First-principles data

AM05 predicts that the (1 1 0) surface of cubic Cs2OsCl6 (caesium hexachloroosmate(IV)) (Fm-3m) (d_slab = 10.8 Å) has a magnetic moment of 0.2 Bohr magnetons per atom.
r2SCAN gives orthorhombic Hf4TiC2N3 (0 1 0) (Immm) (d_slab = 9.0 Å) an average nearest-neighbour interatomic distance of 2.169 Å, an extent of the slab's atomic coordinates along the surface normal of 6.927 Å and a minimum interatomic distance of 1.980 Å.
LDA gives a neutral interstitial oxygen atom in orthorhombic Ga5AlSb6 (Pmm2) (supercell of 24 atoms) a calculated largest spacing between adjacent energy levels near the Fermi level of 0.251 eV and a calculated energy gap between occupied and unoccupied states of 0.251 eV.
PBEsol gives orthorhombic MnFePd3Ni3 (Pmmm) a cell length a of 3.653 Å, a unit cell dimension b of 3.691 Å, a lattice constant c of 7.422 Å, a density of 10.06 g cm⁻³, an average nearest-neighbour interatomic distance of 2.544 Å and an avg. distance from Pd to its 12 NNs of 2.624 Å.